Calculations on thermal ALD of Ru on Ru(10-11) from alternating pulses of (EtCp)2Ru and O2 (doses: 10 Pa for 2 s then 100 Pa for 10 s, with 5 s purges) with a mean-field microkinetic model on r2SCAN+rVV10//rev-vdW-DF2 (worse than guessing on published processes) (remark: this model missed its lab check; the model has no sink for the precursor's carbon, so any that stays limits growth; saturation is unsure, as dense layers rebuild the surface; self-limited growth) yield a net Ru growth per cycle (300 °C) of 1.4 atoms/nm² and a net Ru growth per cycle (400 °C) of 1.5 atoms/nm².